Task: estimate the HSEsol result for B2 IrGa.
Answer: theoretical band gap 0.00 eV

Task: estimate the PW91 result for B2 TiZn [Pm-3m].
Answer: theoretical band gap 0.00 eV